First-principles data

Task: estimate the GFN1-xTB (tight binding) result for TaMo3S8 (space group P-6m2) (ε_biax = -0.5% in the (0001) plane) (remark: doubtful: it relaxed to a cell whose proportions differ from the given one's by over 8%).
Answer: density of states within about 0.4 eV of the Fermi level 0.213 states/eV per atom, energy relative to the unstrained cell 0.472 meV/atom and mean in-plane stress, positive in tension -0.959 GPa

Q: What does PBEsol give for ordered Ge0.25Si0.75O2 (space group P3) (ε_biax = -1.2% in the (0001) plane)?
A: The volume is 16 Å³ per atom.

Task: estimate the PBE result for NiCo2Al6 (space group P4/mmm) (at 4 GPa).
Answer: density of states within about 0.2 eV of the Fermi level 0.497 states/eV per atom

Task: estimate the HSE06@PBE result for ordered In0.5Ga0.5ClBr (space group C2/m).
Answer: calculated smallest direct gap 2.774 eV